Simulation summary

gaseous HfMeCl, name: chloro(methyl)hafnium by PBE0-D3(BJ)//ωB97X-D3(BJ) → electronic energy of the triplet relative to the singlet 0.29 eV
gaseous CrOCl3⁺, singlet, cation of: trichlorooxochromium by PBE0-D3(BJ)//ωB97X-D3(BJ) → electronic energy of the triplet relative to the singlet 1.08 eV
gaseous MoO2(OMe)⁻, singlet, anion of: methoxodioxomolybdenum by r2SCAN-D4//ωB97X-D3(BJ) → electronic energy of the triplet relative to the singlet 0.15 eV
gaseous WH2Cl3⁺, singlet, cation of: trichlorodihydridotungsten by r2SCAN-D4//ωB97X-D3(BJ) → electronic energy of the triplet relative to the singlet 0.54 eV
gaseous ZrCp2Me⁻, singlet, anion of: bis(cyclopentadienyl)(methyl)zirconium by ωB97M-V//ωB97X-D3(BJ) (remark: a ground state's spin is unsure) → electronic energy of the triplet relative to the singlet 0.04 eV
gaseous Rh(PMe3)⁻, singlet, anion of: (trimethylphosphine)rhodium by ωB97M-V//ωB97X-D3(BJ) (remark: more diffuse functions might bind the anion more; the ion is at best metastable) → electronic energy of the triplet relative to the singlet 0.15 eV
gaseous Cu(vtms)⁻, singlet, in loosely held pieces, anion of: (vinyltrimethylsilane)copper by PBE0-D3(BJ)//ωB97X-D3(BJ) → electronic energy of the triplet relative to the singlet 0.40 eV
gaseous LaBr, name: lanthanum monobromide by ωB97M-V//ωB97X-D3(BJ) (remark: a ground state's spin is unsure; spin-contaminated) → electronic energy of the triplet relative to the singlet 0.16 eV